Calculated properties

trigonal AlAuNiHf (P-3m1), (10-10) surface, 11.0 Å thick film
functional: TM
workfunction: 4.00 eV

InP, (100)-oriented film, roughly 14 angstroms thick
functional: DFT-HSE06
CBM depth below vacuum: 3.87 eV

rhombohedral MgCaP2Se6 (R3), two-dimensional structure, 1 monolayer
functional: r²SCAN+D3(BJ)
energy of cleavage: 0.26 J/m²

Ag2HgGeSe4 (I-42m), (100) surface, 14.7 Å film
functional: DFT-PBEsol
ionisation energy: 5.82 eV

tetragonal PdTi5Sb2 (I4/mcm), (101) surface, 11.5 Å thick film
functional: DFT-HSE06
workfunction: 3.84 eV

hexagonal InZr3 (P63/mmc), neutral Zr-on-In antisite (ZrIn) (site 1 of 2), 32 atoms/cell
functional: r²SCAN+D3(BJ)-ATM
remark: doubtful: the average over energy may be far from the value at the Fermi level itself, and can even change the other way
density of states within about 0.4 eV of the Fermi energy: 0.934 states/eV per atom

cubic AlIrSc2 (Fm-3m), Ta incorporated on the Sc sublattice (TaSc), 1-in-16 replacement
functional: HSE12s
density of states within about 0.4 eV of the Fermi energy: 0.282 states/eV per atom

cubic InPt4Eu (F-43m), La incorporated on the Eu sublattice (LaEu), 1-in-4 replacement
functional: TASK
density of states within about 0.4 eV of the Fermi energy: 1.103 states/eV per atom
spin polarisation near the Fermi level: 71.49 %
total magnetization of the cell: 20.13 Bohr magnetons
highest spin moment of any atom: 6.444 Bohr magnetons